Calculated properties

* Hg2PF [R3m, rhombohedral]: PET-MAD-S 1.6 (machine-learned potential) lowest zone-centre optic mode frequency (negative when imaginary) 23.31 cm⁻¹
* Sr2HfMnO6 [P4/mmm]: GGA-PBEsol (remark: not the ground state) formation enthalpy -2.89 eV per atom
* Ti3Cr2N5 [C2/m], +0.8% biaxial strain in the (010) plane: GGA-PBEsol magnetization M 0.40 μB per atom
* In3Sr [P6_3/mmc, hexagonal]: GGA-PBEsol density of states within about 0.2 eV of the Fermi energy 0.597 states/eV per atom
* CoGe [Pm-3m]: GGA-PBEsol density of states within about 0.2 eV of the Fermi energy 0.794 states/eV per atom, mean carrier speed at the Fermi energy 3.137 10⁵ m/s, spin polarisation in the vicinity of the Fermi level -47.49 %, Hill shear modulus 32.62 GPa, E_VRH 92.11 GPa, C11 210.3 GPa
* KLi2BN2 [I4/mmm, tetragonal]: PET-OMat-S (machine-learned potential) B_0 57 GPa
* MgGeO2 [C2/m, monoclinic]: LDA hole effective mass (harmonic mean over directions) 0.684 mₑ
* Cd2HgS2Se [P3m1, trigonal], at 1 GPa: HSE06@PBE calculated lowest direct band-gap energy E_dir 0.978 eV
* TaRhRu2 [P4/mmm, tetragonal]: SevenNet-0 (machine-learned potential) B_0 272 GPa
* LiF (lithium fluoride), -0.8% uniaxial strain along [001]: LDA lowest zone-centre optic mode frequency (negative when imaginary) 342.1 cm⁻¹, mean electronic dielectric constant ε_∞ 2.120, n_∞ (orientational average) 1.456, signed birefringence (n_ε − n_ω) -0.002; vs experimental value: unstrained LiF (Fm-3m): electronic permittivity = 1.96, refractive index = 1.445 (single crystal, at 193.5 nm)
* HfTiO4 [Cm]: GGA-PBE mean atomic volume 13.6 Å³ per atom
* BiGaN2 [R-3m]: GGA-PBEsol density of states within about 0.2 eV of the Fermi energy 0.080 states/eV per atom
* TaCrAlC [P63mc]: GGA-PBEsol formation enthalpy -0.35 eV per atom
* Ga2Al3As5 [I-4m2], -1.6% biaxial strain in the (001) plane: revPBE+D3(BJ) (remark: doubtful) electron effective mass 0.13 mₑ
* ordered Ta0.25Nb0.75W [Cmmm, orthorhombic]: AM05 mean atomic volume 16.4 Å³ per atom
* Li3PS4 (lithium thiophosphate) [I-42m, tetragonal], +1% uniaxial strain along [110]: PET-OMat-S (machine-learned potential) lowest zone-centre optic mode frequency (negative when imaginary) 98.44 cm⁻¹
* pyrite-type platinum diphosphide: GGA-PBEsol calculated E_gap 1.18 eV
* 4H-germanium: r²SCAN (remark: doubtful) total energy with respect to the P43212 structure -158.2 meV/atom
* Ag8S [Immm, orthorhombic], started as Immm: rSCAN (remark: doubtful: it includes the strain energy of another functional's geometry) formation enthalpy 0.15 eV per atom
* ordered Si0.5Ge2.5N4 [I-4, tetragonal]: GGA-PBEsol (remark: doubtful) hole effective mass (harmonic mean over directions) 1.410 mₑ
* Zr5C2N3 [R-3m, rhombohedral]: LDA density of states within about 0.2 eV of the Fermi energy 0.250 states/eV per atom
* CsRbSn2Cl6 [P4/mmm]: GGA-PBE (remark: doubtful: it includes the strain energy of another functional's geometry) formation enthalpy -1.47 eV per atom
* RhRu4 [R-3m, rhombohedral], on the lattice of RhCo4: WC density of states within about 0.2 eV of the Fermi energy 0.827 states/eV per atom
* Pb2TiSnO6 [I4/m, tetragonal]: GGA-PBEsol (remark: doubtful) hole effective mass (harmonic mean over directions) 0.902 mₑ
* Pr5Mn11Ni6 [Cmmm, orthorhombic]: GGA-PBE a-axis length 13.43 Å, lattice parameter b 14.32 Å, lattice parameter c 4.065 Å
* KH2N [P42/ncm]: HSEsol calculated E_gap 3.86 eV
* ordered InP0.25As0.5Sb0.25 [Amm2, orthorhombic]: GGA-PBE formation enthalpy -0.18 eV per atom
* Al6SbAs5 [P3m1, trigonal]: GFN1-xTB (tight binding) mean atomic volume 22.3 Å³ per atom
* ordered Ga0.25Al0.75As [Pmm2, orthorhombic]: GGA-PBE mean atomic volume 23.8 Å³ per atom
* NbSiC2 [P6_3mc, hexagonal], at 5 GPa: r²SCAN mean atomic volume 12.0 Å³ per atom
* TiSiC2 [P6_3mc, hexagonal], -1% biaxial strain in the (0001) plane: PET-OMAD-S (machine-learned potential) mean atomic volume 11.5 Å³ per atom
* Ba2SnTiO6 [P4mm, tetragonal]: GGA-PBEsol calculated E_gap 2.23 eV